r2SCAN meta-GGA predicts that monoclinic Ag3Cu2Pd4 [No. 12] has a Fermi-level DOS projected onto Pd 4d orbitals (per eV per Pd atom) of 0.58, a Fermi-level DOS projected onto Cu 3d orbitals (per eV per Cu atom) of 0.15 and a Fermi-level DOS projected onto Ag 4d orbitals (per eV per Ag atom) of 0.064.